1. trigonal Cl2 O1 Zn2 (No. 164): rVV10 c33 50.50 GPa, c44 8.06 GPa, Poisson's ratio (Voigt–Reuss–Hill average) 0.405
2. orthorhombic Al1 As1 B1 N1 (No. 38): rev-vdW-DF2 (remark: doubtful) direction-averaged hole mass mh (harmonic mean) 0.357 mₑ
3. Ti5Mo (Cmmm): HSE06 (remark: without LO-TO splitting) ω_max(Γ) 281 1/cm
4. YNi2Cu4 (I4/mmm): HSE06 average volume per atom 13.7 Å^3/atom
5. rhombohedral In1 O2 Rb1 (No. 166), -1.5% uniaxial strain along [0001]: r2SCAN a 3.363 angstrom, unit-cell parameter c 18.93 angstrom, D_calc 6.242 g cm⁻³, average nearest-neighbor distance 2.382 angstrom, distance from rubidium to the closest atom in its first coordination shell 2.820 angstrom, longest Rb–X distance (X = first-shell neighbor) 2.820 angstrom
6. Mg4ZnGa (I422): vdW-DF3-opt1 average volume per atom 19.6 Å^3/atom
7. tetragonal Au1 La3 (No. 123): PBEsol orientation-averaged ρλ product 10.66 10⁻¹⁶ Ω m², basal-plane resistivity scaling figure of merit (ρ0λ) 9.434 10⁻¹⁶ Ω m², (ρλ)_c 14.42 10⁻¹⁶ Ω m², Poisson's ratio (Voigt–Reuss–Hill average) 0.280, aggregate compressional wave velocity VP 2.683 km s⁻¹, S-wave velocity of the polycrystalline material 1.482 km s⁻¹
8. tetragonal XeF₂ (xenon difluoride) (No. 139), at 4 GPa: r2SCAN+D3(BJ) average volume per atom 17.7 Å^3/atom
9. CoPdNi2 (P4/mmm): PET-OMat-S (machine-learned potential) compression modulus 170 GPa
10. rhombohedral Ag1 Hf2 V3 (No. 166): PBEsol (remark: doubtful) phonon-induced electrical resistivity parallel to the basal plane at 300 K 76.14 μΩ cm, phonon-limited resistivity along the c axis at 300 K 97.55 μΩ cm, dimensionless electron–phonon coupling λel-ph 0.859, electron mean free path at 300 K 1.494 nm
11. wolframite nickel(II) tungstate, +1.5% biaxial strain in the (010) plane: MACE-MPA-0 (machine-learned potential) (remark: not the ground state) E_strained − E_unstrained 3.979 meV/atom, mean biaxial stress (tension positive) 3.689 GPa
12. rhombohedral Ag5 Pb1 (No. 155): r2SCAN average volume per atom 19.0 Å^3/atom
13. tetragonal CaGa₂Se₄ (calcium selenogallate) (No. 97): HLE17 direction-averaged hole mass mh (harmonic mean) 0.785 mₑ
14. cubic Al1 Ir1 Ti1 Zn1 (No. 216): rVV10 arithmetic mean of the Voigt and Reuss shear moduli 39.80 GPa, Young's modulus (Voigt–Reuss–Hill average) 110.5 GPa, c11 172.7 GPa, c12 159.9 GPa, c44 104.0 GPa
15. hexagonal C1 Ge1 Ti1 Zr1 (No. 187): PBEsol intrinsic resistivity at 300 K 23.4 μΩ cm
16. trigonal S3 Se5 Sn3 Zr1 (No. 156): rVV10 compression modulus 35 GPa
17. rhombohedral Br6 Rb3 Sc1 (No. 148): r2SCAN lowest q = 0 optical phonon frequency ν_opt (minus sign if imaginary) 33.60 1/cm, orientationally averaged electronic relative permittivity εr,∞ 2.736, directionally averaged long-wavelength refractive index 1.654, ne − no 0.017
18. orthorhombic ordered Al₀.₅Ga₀.₅P (No. 31): r2SCAN mean separation ⟨d⟩ between gallium and its 4 closest neighbors 2.371 angstrom
19. cubic Ag1 Al1 F6 In2 (No. 225): HLE16 electron effective mass m* 0.71 mₑ
20. BaLuO6Br (P312), at 3 GPa: r2SCAN a 5.391 angstrom, unit-cell parameter c 5.409 angstrom, D_calc 5.956 g cm⁻³, average nearest-neighbor distance 1.929 angstrom, distance from oxygen to the closest atom in its first coordination shell 1.789 angstrom, longest O–X distance (X = first-shell neighbor) 1.789 angstrom
21. orthorhombic Cd2 Cu1 Ti6 (No. 69): AM05 (remark: doubtful: it includes the strain energy of another functional's geometry) mixing enthalpy with respect to I4/mmm Ti₂Cd and I4/mmm Ti₂Cu 37.53 meV/atom
22. orthorhombic P5 Ta3 (No. 63): LDA electronic DOS in a window of about ±0.4 eV centered on the Fermi energy 0.542 states/eV per atom
23. wurtzite BP (P63mc), -0.8% uniaxial strain along [11-20]: vdW-DF3-opt2 E_strained − E_unstrained 0.951 meV/atom, uniaxial tensile stress (negative in compression) -3.233 GPa
24. orthorhombic O4 Rh1 Sc1 Zn1 (No. 74), +1.5% biaxial strain in the (100) plane: r2SCAN+D3(BJ) E_strained − E_unstrained 4.055 meV/atom, mean biaxial stress (tension positive) 3.856 GPa